formula  system  functional  remark  transition level (-/+) below E$_c$ [eV]
Cl occupying the oxygen site in underdense a-InGaZnO$_4$ (ρ = 5.24 g cm⁻³)  site mean  HSE06 hybrid DFT  a learned potential made the glass; not checked against measurements; some of its traps are shallow in r2SCAN, and may ionise in a larger cell  -0.46